extra Al atom adsorbed on the terminating Al/Ni layer of CsCl-type NiAl(110), non-reconstructed surface by DFT-r2SCAN (remark: this method missed its lab check on pure metals' adatoms) -> migration barrier (along [001]) 0.39 eV, activation energy of diffusion, formation plus migration (along [001], stoichiometric crystal at 300 °C) 1.65 eV, migration barrier (across [001]) 0.59 eV, activation energy of diffusion, formation plus migration (across [001], stoichiometric crystal at 300 °C) 1.85 eV